DFT results

Ca2InGa2GeSi2O12F (space group P21/m, no. 11) / r²SCAN, averaged at 300 K, over all directions / ⟨mh*⟩ 5.48 mₑ
GaAlSi2As2 (space group P63mc, no. 186) / r²SCAN+rVV10, without spin-orbit coupling, averaged at 300 K, over all directions / ⟨mh*⟩ 0.63 mₑ
ZnIn2O2F4 (space group P42/mnm, no. 136) / r²SCAN+rVV10, averaged at 300 K / ⟨mh*⟩ 3.00 mₑ
Sr3InAs3 (space group Pnma) / r²SCAN+rVV10, without spin-orbit coupling, averaged at 300 K / ⟨mh*⟩ 0.52 mₑ
calcium lead sulfide CaPbS2 (space group I41/amd, no. 141) / r²SCAN, without spin-orbit coupling, averaged at 300 K / ⟨mh*⟩ 0.29 mₑ
Sr6YAl(BO3)6 (space group R-3, no. 148) / r²SCAN, without spin-orbit coupling, averaged at 300 K / ⟨mh*⟩ 18.21 mₑ
zirconium(IV) selenide (space group Fd-3m, no. 227) / r²SCAN+rVV10, without spin-orbit coupling, averaged at 300 K, over all directions / ⟨mh*⟩ 0.52 mₑ
Tl2NiMnO6 (space group R3) / r²SCAN+U, averaged at 300 K / ⟨mh*⟩ 3.67 mₑ
potassium metatantalate (space group Pm-3m, no. 221) / r²SCAN, without spin-orbit coupling, averaged at 300 K, over all directions / ⟨mh*⟩ 2.02 mₑ
NaAgGaAlO4 (space group Pc) / r²SCAN+rVV10, averaged at 300 K / ⟨mh*⟩ 2.03 mₑ
calcium scandium germanate garnet / r²SCAN, averaged at 300 K, over all directions / ⟨mh*⟩ 3.68 mₑ